Simulation summary

* monoclinic hafnium dioxide (P21/c), As incorporated on the O sublattice, net charge +1, at the O lattice position having 3 Hf atoms 2.04 to 2.14 Å away: r2SCAN meta-GGA (remark: such values missed their lab check) initial-state ΔE_B(O 1s), defective minus perfect crystal, for a single atom 3.3 Å from the defect centre (lower signed value of 2 site types there) 0.03 eV, initial-state O 1s core-level binding energy shift relative to the pristine crystal for an atom 3.3 Å from the defect center (higher value of 2 inequivalent site types at that distance) 0.29 eV, O 1s initial-state CLS (binding-energy scale, perfect-crystal reference) of one atom at a distance of 3.5 Å from the defect centre 0.17 eV, O 1s initial-state CLS (binding-energy scale, perfect-crystal reference) of one atom at a distance of 3.8 Å from the defect centre 0.40 eV, O 1s initial-state CLS (binding-energy scale, perfect-crystal reference) of one atom at a distance of 4.0 Å from the defect centre 0.35 eV, O 1s initial-state CLS (binding-energy scale, perfect-crystal reference) of one atom at a distance of 4.2 Å from the defect centre 0.48 eV
* α-quartz silicon dioxide, complex of an O vacancy and N incorporated on the O sublattice, q = -1: r2SCAN meta-GGA (remark: such values missed their lab check) O 1s initial-state CLS (binding-energy scale, perfect-crystal reference) of one atom at a distance of 3.5 Å from the defect centre -0.84 eV, initial-state ΔE_B(O 1s), defective minus perfect crystal, for a single atom 3.7 Å from the defect centre (lower signed value of 2 site types there) -1.31 eV, initial-state O 1s core-level binding energy shift relative to the pristine crystal for an atom 3.7 Å from the defect center (higher value of 2 inequivalent site types at that distance) -0.93 eV, O 1s initial-state CLS (binding-energy scale, perfect-crystal reference) of one atom at a distance of 3.9 Å from the defect centre -1.27 eV, initial-state ΔE_B(O 1s), defective minus perfect crystal, for a single atom 4.3 Å from the defect centre (lower signed value of 2 site types there) -0.76 eV, initial-state O 1s core-level binding energy shift relative to the pristine crystal for an atom 4.3 Å from the defect center (higher value of 2 inequivalent site types at that distance) -0.56 eV
* baddeleyite (zirconium oxide), C in an interstitial position, q = +2: r2SCAN meta-GGA (remark: such values missed their lab check) O 1s initial-state CLS (binding-energy scale, perfect-crystal reference) of one atom at a distance of 2.9 Å from the defect centre 0.26 eV, O 1s initial-state CLS (binding-energy scale, perfect-crystal reference) of one atom at a distance of 3.1 Å from the defect centre 0.44 eV, O 1s initial-state CLS (binding-energy scale, perfect-crystal reference) of one atom at a distance of 3.2 Å from the defect centre 0.58 eV, O 1s initial-state CLS (binding-energy scale, perfect-crystal reference) of one atom at a distance of 3.3 Å from the defect centre 0.45 eV, O 1s initial-state CLS (binding-energy scale, perfect-crystal reference) of one atom at a distance of 3.4 Å from the defect centre 0.64 eV, O 1s initial-state CLS (binding-energy scale, perfect-crystal reference) of one atom at a distance of 4.2 Å from the defect centre 0.65 eV
* corundum (aluminium oxide), complex of H in an interstitial position and C incorporated on the O sublattice, q = +3: r2SCAN meta-GGA (remark: such values missed their lab check) O 1s initial-state CLS (binding-energy scale, perfect-crystal reference) of one atom at a distance of 2.9 Å from the defect centre 1.14 eV, O 1s initial-state CLS (binding-energy scale, perfect-crystal reference) of one atom at a distance of 3.0 Å from the defect centre 1.43 eV, O 1s initial-state CLS (binding-energy scale, perfect-crystal reference) of one atom at a distance of 3.3 Å from the defect centre 1.53 eV